{"compound": "amorphous Si3N4 with 4.3 NH2 and 4.3 NH per nm²", "system": "reaction RuO4 → RuO4* (in which the surface's Si-N bond parts) at a full inhibitor layer of butylamine (bound by BuNH2 → C4H11N*; 1.7 per nm²), less one molecule per cell,, 1.16 nm² cell", "method": "HSE06-D3(BJ)//r2SCAN+rVV10", "remark": "not checked against measurements; its edge-sharing tetrahedra may be unusually reactive; one patch of a glass that a learned potential made; other bonds change too; the slab has a lower form", "ΔE, separated reactants → adsorbed products [eV]": -1.12}
{"compound": "elementary step CH3CCCCH3* → CH3CCCCH2* + H* at the Co/Si-terminated (110) surface of CoSi2", "method": "harmonic transition-state theory on r2SCAN+rVV10//rev-vdW-DF2", "remark": "the same calculation in rev-vdW-DF2 missed its lab check on barriers", "200 °C forward rate constant, log10(k/s⁻¹)": 9.2, "300 °C forward rate constant, log10(k/s⁻¹)": 9.6, "400 °C forward rate constant, log10(k/s⁻¹)": 10.0, "300 °C reverse rate constant per site at unit coverages, log10(k/s⁻¹)": 8.8}